DFT results

MoO2I2 on B-precovered Mo(321) (16.2 B/nm²), slab cell with a surface area of 1.11 nm² | RPBE//rev-vdW-DF2 (remark: the same calculation in rev-vdW-DF2 missed its lab check on clean surfaces; it may split as it lands; the search may have missed a lower arrangement of the layer; the clean surface was searched harder than the layer) | change in adsorption energy from the clean surface (positive if weaker) 3.30 eV
CH2CH2I adsorbed on Ir(111) precovered with 2.5 Me-amd per nm², 1.61 nm² cell, Me-amd: N,N'-dimethylacetamidinate | r²SCAN+rVV10//rev-vdW-DF2 (remark: the same calculation in rev-vdW-DF2 missed its lab check on clean surfaces; the clean surface's cell may differ in width) | change in adsorption energy from the clean surface (positive if weaker) 0.55 eV
CH2 adsorbed on Ru(0001) precovered with 1.9 (Cp) per nm², 1.59 nm² cell | optB88-vdW//rev-vdW-DF2 (remark: the same calculation in rev-vdW-DF2 missed its lab check on clean surfaces; the clean surface's cell may differ in width) | change in adsorption energy from the clean surface (positive if weaker) 0.09 eV
CH3CH(CH3)OH adsorbed on Rh(111) precovered with 2.5 Me-amd per nm², 1.57 nm² cell, Me-amd: N,N'-dimethylacetamidinate | RPBE//rev-vdW-DF2 (remark: the same calculation in rev-vdW-DF2 missed its lab check on clean surfaces; the clean surface's cell may differ in width; it binds differently on the clean surface) | change in adsorption energy from the clean surface (positive if weaker) 0.31 eV